Relaxed structures from a DFT study of interstitial Cu at the Cd core of the 30° Shockley partial in CdTe (F-43m)

They can include metastable forms and reference structures, such as a clean host or a free molecule. Learned potentials proposed many of the starting structures, and made any amorphous part.

The defect in the perfect supercell (Cd288CuTe288, charge +1), relaxed in r2SCAN:
577
Lattice="24.0947 -22.7167 0 24.0947 22.7167 0 0 0 18.5481" pbc="T T T"
Te 24.09 -19.881 -0.001
Cd 26.766 -18.934 -0.001
Te 18.738 -16.089 -0.001
Te 26.767 -16.094 -0.002
Cd 21.415 -15.142 -0.001
Te 13.385 -12.302 -0.001
Te 21.414 -12.304 -0.002
Cd 16.061 -11.355 -0.001
Te 16.061 -8.516 -0.001
Cd 10.708 -7.57 -0.001
Te 10.706 -4.729 -0.001
Te 42.811 -4.741 0
Cd 5.354 -3.784 -0.001
Cd 13.384 -3.785 -0.001
Te 45.504 -0.954 0
Te 5.354 -0.943 -0.001
Te 13.384 -0.942 -0.001
Cd 8.031 0.004 -0.001
Cd 16.061 0 -0.001
Te 8.034 2.848 -0.001
Te 16.062 2.847 0
Te 24.097 2.837 -0.001
Te 40.157 2.843 -0.001
Cd 10.709 3.795 -0.001
Cd 18.746 3.773 0
Cd 42.834 3.791 -0.001
Te 18.751 6.62 0
Te 26.776 6.624 0
Te 34.803 6.629 -0.001
Te 10.707 6.65 -0.001
Cd 13.406 7.476 0.04
Cd 21.435 7.56 0
Cd 29.453 7.573 -0.001
Cd 37.48 7.577 -0.001
Te 21.427 10.403 0.001
Te 29.451 10.412 0
Cd 24.11 11.357 0.001
Cd 32.129 11.361 0
Te 24.089 14.196 0.001
Te 32.125 14.2 0
Cd 26.772 15.146 0
Cd 18.839 15.157 0.041
Te 26.769 17.984 0
Cd 21.409 18.926 0
Cd 24.09 22.713 -0.001
Cu 13.901 12.887 0.885
Cd 22.755 -18.928 2.317
Te 22.753 -16.09 2.317
Te 30.779 -16.095 2.317
Cd 17.4 -15.14 2.317
Cd 25.429 -15.145 2.317
Te 17.399 -12.302 2.317
Te 25.429 -12.305 2.316
Te 33.427 -12.314 2.308
Cd 12.047 -11.355 2.318
Cd 20.075 -11.356 2.317
Cd 28.101 -11.358 2.315
Te 12.045 -8.516 2.317
Te 20.076 -8.517 2.316
Te 28.108 -8.519 2.313
Te 36.152 -8.527 2.264
Cd 14.723 -7.57 2.317
Cd 22.752 -7.571 2.315
Cd 30.773 -7.559 2.303
Te 6.69 -4.731 2.317
Te 14.722 -4.729 2.317
Te 22.753 -4.732 2.315
Te 30.779 -4.727 2.31
Te 38.815 -4.695 2.308
Cd 9.368 -3.785 2.317
Cd 17.399 -3.785 2.316
Cd 25.428 -3.785 2.313
Cd 33.446 -3.777 2.303
Cd 41.508 -3.769 2.331
Te 1.334 -0.948 2.318
Te 9.368 -0.943 2.317
Te 17.4 -0.943 2.317
Te 25.432 -0.946 2.315
Te 33.464 -0.945 2.314
Te 41.496 -0.939 2.318
Cd 4.013 -0.003 2.317
Cd 12.044 0.001 2.317
Cd 20.079 -0.005 2.317
Cd 28.107 0.002 2.313
Cd 36.139 0.008 2.316
Cd 44.178 0.007 2.319
Te 4.011 2.838 2.317
Te 12.045 2.847 2.317
Te 20.082 2.837 2.319
Te 28.111 2.84 2.317
Te 36.141 2.843 2.317
Te 44.172 2.843 2.317
Cd 6.687 3.779 2.318
Cd 14.726 3.771 2.324
Cd 22.761 3.78 2.318
Cd 30.788 3.788 2.316
Cd 38.818 3.792 2.317
Te 22.763 6.621 2.322
Te 30.789 6.626 2.318
Te 38.818 6.629 2.317
Cd 17.435 7.55 2.326
Cd 9.357 7.554 2.331
Cd 25.442 7.57 2.319
Cd 33.466 7.576 2.318
Te 17.421 10.398 2.338
Te 25.438 10.41 2.321
Te 33.465 10.414 2.318
Cd 20.111 11.334 2.327
Cd 28.117 11.359 2.319
Te 28.108 14.199 2.318
Cd 22.771 15.147 2.325
Cd 30.787 15.146 2.317
Te 22.749 17.982 2.317
Cd 25.432 18.931 2.317
Cd 38.865 -7.491 2.395
Te 14.746 6.627 2.356
Cd 11.984 11.287 2.395
Te 20.085 14.177 2.357
Te 24.092 -19.876 4.636
Cd 26.769 -18.931 4.636
Te 18.738 -16.088 4.636
Te 26.767 -16.092 4.636
Cd 21.415 -15.142 4.636
Cd 29.441 -15.149 4.638
Te 13.385 -12.302 4.636
Te 21.415 -12.303 4.635
Te 29.441 -12.307 4.634
Cd 16.061 -11.355 4.636
Cd 24.089 -11.357 4.634
Cd 32.11 -11.368 4.649
Te 16.06 -8.516 4.635
Te 24.093 -8.518 4.633
Te 32.137 -8.527 4.609
Cd 10.707 -7.571 4.636
Cd 18.737 -7.57 4.635
Cd 26.765 -7.57 4.632
Te 10.706 -4.73 4.635
Te 18.737 -4.731 4.635
Te 26.768 -4.732 4.631
Te 34.815 -4.74 4.609
Te 42.838 -4.725 4.643
Cd 5.353 -3.787 4.636
Cd 13.383 -3.786 4.635
Cd 21.414 -3.787 4.634
Cd 29.438 -3.78 4.633
Cd 37.485 -3.768 4.649
Te 5.351 -0.947 4.636
Te 13.383 -0.944 4.635
Te 21.416 -0.947 4.636
Te 29.447 -0.944 4.632
Te 37.48 -0.938 4.635
Te 45.512 -0.943 4.637
Cd 0.002 0.003 4.637
Cd 8.028 -0.005 4.637
Cd 16.062 -0.006 4.637
Cd 24.093 -0.002 4.634
Cd 32.122 0.004 4.633
Cd 40.159 0.01 4.639
Te 8.027 2.838 4.637
Te 16.065 2.838 4.641
Te 24.096 2.838 4.637
Te 32.127 2.841 4.634
Te 40.157 2.844 4.636
Cd 10.704 3.773 4.64
Cd 18.745 3.773 4.64
Cd 26.773 3.786 4.635
Cd 34.802 3.791 4.635
Cd 42.835 3.791 4.636
Te 10.702 6.619 4.643
Te 18.752 6.617 4.649
Te 26.775 6.625 4.638
Te 34.803 6.628 4.636
Cd 21.433 7.561 4.644
Cd 29.453 7.573 4.636
Cd 37.48 7.577 4.636
Te 21.429 10.403 4.65
Te 29.45 10.412 4.638
Cd 16.071 11.352 4.648
Cd 24.109 11.357 4.641
Cd 32.128 11.361 4.637
Te 24.097 14.196 4.642
Te 32.124 14.2 4.636
Cd 26.778 15.146 4.638
Te 26.768 17.984 4.636
Cd 21.428 18.939 4.641
Cd 34.785 -7.559 4.728
Cd 13.374 7.549 4.669
Te 13.395 10.398 4.659
Te 16.079 14.194 4.659
Cd 18.758 15.162 4.669
Te 28.116 -8.519 6.944
Cd 30.789 -7.572 6.936
Te 30.791 -4.735 6.941
Cd 33.465 -3.788 6.937
Te 33.468 -0.952 6.944
Cd 22.755 -18.927 6.955
Te 22.753 -16.089 6.954
Te 30.78 -16.095 6.956
Cd 17.401 -15.14 6.954
Cd 25.429 -15.144 6.954
Te 17.4 -12.302 6.954
Te 25.429 -12.304 6.953
Te 33.459 -12.313 6.956
Cd 12.047 -11.355 6.955
Cd 20.076 -11.355 6.953
Cd 28.101 -11.358 6.955
Te 12.044 -8.516 6.955
Te 20.076 -8.516 6.953
Te 36.171 -8.54 6.968
Cd 14.722 -7.571 6.954
Cd 22.752 -7.572 6.952
Cd 38.838 -7.553 6.977
Te 6.69 -4.732 6.954
Te 14.721 -4.73 6.954
Te 22.753 -4.732 6.952
Te 38.825 -4.724 6.957
Cd 9.368 -3.788 6.954
Cd 17.398 -3.788 6.954
Cd 25.427 -3.785 6.95
Cd 41.504 -3.771 6.964
Te 1.337 -0.946 6.955
Te 9.367 -0.947 6.955
Te 17.4 -0.947 6.956
Te 25.432 -0.947 6.952
Te 41.497 -0.938 6.956
Cd 4.015 -0.001 6.955
Cd 12.044 -0.006 6.955
Cd 20.078 -0.005 6.955
Cd 28.107 0.002 6.951
Cd 36.139 0.009 6.955
Cd 44.177 0.008 6.956
Te 4.012 2.839 6.955
Te 12.045 2.837 6.957
Te 20.081 2.836 6.959
Te 28.111 2.84 6.953
Te 36.142 2.844 6.953
Te 44.172 2.844 6.955
Cd 6.688 3.78 6.956
Cd 14.723 3.773 6.961
Cd 22.76 3.78 6.957
Cd 30.788 3.788 6.953
Cd 38.819 3.793 6.955
Te 14.73 6.617 6.971
Te 22.763 6.621 6.963
Te 30.789 6.626 6.955
Te 38.818 6.63 6.954
Cd 9.359 7.56 6.964
Cd 17.407 7.564 6.962
Cd 25.441 7.57 6.958
Cd 33.466 7.576 6.954
Te 17.407 10.408 6.958
Te 25.438 10.41 6.96
Te 33.464 10.414 6.955
Cd 12.036 11.334 6.977
Cd 20.088 11.355 6.962
Cd 28.116 11.359 6.957
Te 20.088 14.195 6.972
Te 28.11 14.198 6.957
Cd 22.768 15.148 6.962
Cd 30.789 15.145 6.956
Te 22.758 17.985 6.958
Cd 25.438 18.933 6.956
Te 24.092 -19.876 9.273
Cd 26.769 -18.931 9.273
Te 18.739 -16.087 9.273
Te 26.767 -16.092 9.273
Cd 21.415 -15.141 9.273
Cd 29.44 -15.147 9.274
Te 13.385 -12.302 9.273
Te 21.414 -12.303 9.272
Te 29.443 -12.307 9.27
Cd 16.061 -11.355 9.273
Cd 24.089 -11.357 9.271
Cd 32.113 -11.358 9.273
Te 16.06 -8.515 9.273
Te 24.095 -8.518 9.268
Te 32.125 -8.52 9.257
Cd 10.707 -7.572 9.274
Cd 18.737 -7.571 9.272
Cd 26.77 -7.571 9.262
Cd 34.794 -7.566 9.267
Te 10.705 -4.732 9.274
Te 18.737 -4.73 9.274
Te 26.772 -4.733 9.265
Te 34.804 -4.731 9.257
Te 42.839 -4.73 9.276
Cd 5.355 -3.787 9.274
Cd 13.383 -3.789 9.273
Cd 21.414 -3.788 9.271
Cd 29.446 -3.785 9.261
Cd 37.476 -3.773 9.273
Te 5.351 -0.947 9.274
Te 13.384 -0.947 9.274
Te 21.417 -0.948 9.273
Te 29.45 -0.948 9.265
Te 37.481 -0.94 9.271
Te 45.512 -0.943 9.274
Cd 0.002 0.003 9.274
Cd 8.029 -0.004 9.274
Cd 16.061 -0.006 9.275
Cd 24.093 -0.003 9.272
Cd 32.125 0.001 9.262
Cd 40.158 0.011 9.274
Te 8.028 2.837 9.274
Te 16.064 2.836 9.279
Te 24.097 2.837 9.275
Te 32.128 2.838 9.269
Te 40.157 2.846 9.273
Cd 10.704 3.777 9.275
Cd 18.741 3.78 9.276
Cd 26.774 3.785 9.273
Cd 34.802 3.792 9.272
Cd 42.835 3.792 9.274
Te 10.707 6.62 9.276
Te 18.744 6.623 9.278
Te 26.776 6.625 9.276
Te 34.804 6.629 9.273
Cd 13.383 7.559 9.286
Cd 21.423 7.568 9.278
Cd 29.453 7.573 9.274
Cd 37.48 7.577 9.273
Te 13.392 10.402 9.282
Te 21.421 10.409 9.279
Te 29.451 10.412 9.275
Cd 16.066 11.356 9.274
Cd 24.101 11.358 9.277
Cd 32.128 11.36 9.274
Te 16.074 14.195 9.282
Te 24.098 14.197 9.28
Te 32.123 14.2 9.275
Cd 26.777 15.145 9.277
Cd 18.751 15.151 9.287
Te 26.771 17.984 9.274
Cd 21.424 18.938 9.275
Cd 22.755 -18.928 11.592
Te 22.753 -16.09 11.592
Te 30.782 -16.094 11.591
Cd 17.401 -15.14 11.592
Cd 25.428 -15.145 11.592
Te 17.4 -12.301 11.591
Te 25.428 -12.306 11.59
Te 33.459 -12.308 11.586
Cd 12.047 -11.355 11.592
Cd 20.076 -11.356 11.591
Cd 28.101 -11.359 11.588
Cd 36.129 -11.358 11.583
Te 12.045 -8.516 11.592
Te 20.078 -8.517 11.59
Te 28.105 -8.52 11.583
Te 36.142 -8.519 11.576
Cd 14.722 -7.57 11.592
Cd 22.754 -7.572 11.586
Cd 30.775 -7.568 11.572
Cd 38.814 -7.56 11.583
Te 6.689 -4.732 11.593
Te 14.721 -4.73 11.592
Te 22.755 -4.733 11.588
Te 30.785 -4.731 11.58
Te 38.82 -4.727 11.586
Cd 9.367 -3.788 11.592
Cd 17.398 -3.785 11.592
Cd 25.431 -3.787 11.584
Cd 33.456 -3.776 11.572
Cd 41.497 -3.774 11.587
Te 1.337 -0.946 11.592
Te 9.367 -0.947 11.592
Te 17.399 -0.944 11.596
Te 25.434 -0.948 11.588
Te 33.465 -0.941 11.583
Te 41.497 -0.94 11.592
Cd 4.015 -0.001 11.592
Cd 12.044 -0.006 11.592
Cd 20.078 -0.004 11.591
Cd 28.11 0 11.585
Cd 36.14 0.01 11.588
Cd 44.176 0.007 11.591
Te 4.012 2.839 11.592
Te 12.045 2.837 11.592
Te 20.08 2.838 11.593
Te 28.113 2.838 11.589
Te 36.142 2.845 11.59
Te 44.172 2.843 11.592
Cd 6.688 3.781 11.591
Cd 14.722 3.776 11.596
Cd 22.759 3.782 11.592
Cd 30.789 3.787 11.587
Cd 38.819 3.793 11.592
Te 14.727 6.62 11.602
Te 22.76 6.623 11.594
Te 30.79 6.625 11.591
Te 38.819 6.63 11.592
Cd 9.359 7.567 11.587
Cd 17.404 7.566 11.594
Cd 25.439 7.571 11.593
Cd 33.466 7.576 11.591
Te 17.406 10.408 11.59
Te 25.436 10.411 11.594
Te 33.465 10.414 11.592
Cd 20.085 11.357 11.594
Cd 28.115 11.359 11.593
Te 20.084 14.197 11.602
Te 28.107 14.198 11.597
Cd 22.765 15.148 11.597
Cd 30.786 15.145 11.594
Te 22.758 17.985 11.593
Cd 25.437 18.933 11.592
Te 24.092 -19.876 13.911
Cd 26.769 -18.932 13.91
Te 18.738 -16.088 13.91
Te 26.768 -16.092 13.91
Cd 21.415 -15.142 13.91
Cd 29.442 -15.148 13.909
Te 13.385 -12.301 13.911
Te 21.414 -12.304 13.909
Te 29.441 -12.307 13.907
Cd 16.062 -11.355 13.91
Cd 24.088 -11.358 13.908
Cd 32.109 -11.357 13.895
Te 16.062 -8.515 13.91
Te 24.091 -8.519 13.906
Te 32.112 -8.518 13.894
Cd 10.708 -7.57 13.911
Cd 18.738 -7.571 13.908
Cd 26.764 -7.571 13.902
Cd 34.773 -7.551 13.863
Te 10.706 -4.73 13.911
Te 18.738 -4.73 13.91
Te 26.769 -4.733 13.904
Te 34.797 -4.72 13.894
Te 42.837 -4.726 13.905
Cd 5.352 -3.787 13.912
Cd 13.383 -3.784 13.911
Cd 21.416 -3.788 13.907
Cd 29.442 -3.782 13.897
Cd 37.473 -3.771 13.895
Te 5.35 -0.947 13.911
Te 13.383 -0.942 13.912
Te 21.418 -0.947 13.909
Te 29.449 -0.945 13.904
Te 37.48 -0.938 13.907
Te 45.511 -0.943 13.91
Cd 0.001 0.003 13.91
Cd 8.027 -0.004 13.91
Cd 16.06 0.002 13.914
Cd 24.095 -0.003 13.906
Cd 32.123 0.006 13.902
Cd 40.158 0.008 13.909
Te 8.027 2.838 13.91
Te 16.061 2.846 13.919
Te 24.098 2.837 13.909
Te 32.127 2.842 13.907
Te 40.157 2.844 13.911
Cd 10.703 3.775 13.908
Cd 18.743 3.777 13.911
Cd 26.775 3.784 13.908
Cd 34.803 3.792 13.908
Cd 42.835 3.791 13.91
Te 10.702 6.62 13.905
Te 18.745 6.621 13.91
Te 26.776 6.624 13.91
Te 34.804 6.63 13.91
Cd 13.371 7.567 13.903
Cd 21.426 7.566 13.912
Cd 29.453 7.572 13.909
Cd 37.481 7.577 13.91
Te 13.383 10.41 13.9
Te 21.424 10.408 13.91
Te 29.451 10.411 13.911
Cd 16.053 11.365 13.888
Cd 24.104 11.358 13.912
Cd 32.128 11.361 13.911
Te 16.063 14.201 13.901
Te 24.088 14.197 13.92
Te 32.124 14.2 13.912
Cd 26.77 15.145 13.915
Cd 18.74 15.16 13.904
Te 26.767 17.984 13.913
Cd 21.425 18.938 13.909
Cd 22.754 -18.93 16.229
Te 22.753 -16.091 16.229
Te 30.784 -16.093 16.229
Cd 17.4 -15.14 16.229
Cd 25.428 -15.146 16.228
Te 17.4 -12.302 16.229
Te 25.427 -12.306 16.227
Te 33.453 -12.306 16.218
Cd 12.047 -11.355 16.229
Cd 20.076 -11.356 16.228
Cd 28.098 -11.358 16.223
Cd 36.105 -11.335 16.173
Te 12.046 -8.515 16.229
Te 20.077 -8.517 16.227
Te 28.103 -8.52 16.223
Te 36.119 -8.503 16.19
Cd 14.723 -7.57 16.228
Cd 22.752 -7.572 16.225
Cd 30.77 -7.564 16.209
Cd 38.784 -7.546 16.173
Te 6.691 -4.731 16.23
Te 14.722 -4.729 16.229
Te 22.754 -4.733 16.226
Te 30.781 -4.729 16.219
Te 38.815 -4.722 16.218
Cd 9.368 -3.784 16.229
Cd 17.399 -3.785 16.228
Cd 25.429 -3.786 16.222
Cd 33.451 -3.773 16.209
Cd 41.496 -3.777 16.213
Te 1.334 -0.949 16.23
Te 9.369 -0.942 16.229
Te 17.401 -0.943 16.23
Te 25.434 -0.947 16.225
Te 33.463 -0.94 16.223
Te 41.496 -0.944 16.229
Cd 4.012 -0.002 16.23
Cd 12.045 0.003 16.23
Cd 20.08 -0.005 16.227
Cd 28.109 0.002 16.223
Cd 36.138 0.011 16.223
Cd 44.175 0.005 16.228
Te 4.012 2.838 16.229
Te 12.046 2.849 16.231
Te 20.082 2.837 16.229
Te 28.112 2.84 16.227
Te 36.141 2.846 16.227
Te 44.171 2.841 16.229
Cd 6.688 3.781 16.228
Cd 14.721 3.794 16.234
Cd 22.761 3.779 16.228
Cd 30.788 3.788 16.226
Cd 38.819 3.793 16.228
Te 22.763 6.621 16.228
Te 30.789 6.626 16.229
Te 38.818 6.63 16.229
Te 14.724 6.65 16.233
Cd 9.36 7.568 16.213
Cd 17.419 7.554 16.231
Cd 25.442 7.57 16.229
Cd 33.466 7.576 16.229
Te 17.414 10.403 16.197
Te 25.437 10.41 16.23
Te 33.465 10.414 16.229
Cd 20.102 11.348 16.231
Cd 28.117 11.359 16.23
Te 20.056 14.189 16.233
Te 28.108 14.198 16.231
Cd 22.747 15.144 16.234
Cd 30.788 15.146 16.23
Te 22.747 17.981 16.232
Cd 25.43 18.93 16.231
Cd 29.44 -15.149 18.545
Te 29.439 -12.307 18.543
Cd 24.089 -11.357 18.545
Cd 32.103 -11.351 18.523
Te 24.092 -8.518 18.545
Te 32.113 -8.516 18.534
Cd 18.738 -7.571 18.546
Cd 26.765 -7.57 18.542
Cd 34.766 -7.546 18.487
Te 18.738 -4.731 18.546
Te 26.768 -4.732 18.542
Te 34.795 -4.722 18.534
Cd 21.415 -3.787 18.544
Cd 29.438 -3.779 18.535
Cd 37.466 -3.768 18.523
Te 21.418 -0.947 18.546
Te 29.448 -0.944 18.543
Te 37.478 -0.938 18.543
Cd 24.095 -0.003 18.544
Cd 32.122 0.005 18.543
Cd 40.158 0.008 18.546
Te 32.127 2.841 18.546
Cd 26.775 3.785 18.545
Cd 34.802 3.792 18.546
Te 13.377 10.458 18.532
Cd 16.162 11.289 18.537
Te 16.017 14.191 18.531
